First-principles data

compound, space group, case, functional, computed largest energy gap near the Fermi level [eV], computed E_gap (HOMO-LUMO) [eV], experiment
Mg1 O2 Zn1, "P3m1, trigonal", "neutral missing O atom (v_O) (site 5 of 6), 48-atom cell", PBE0@PBE, 3.205, 3.205, "Mg0.5Zn0.5O (alloy): band gap 4.5 eV (film, metastable solid solution)"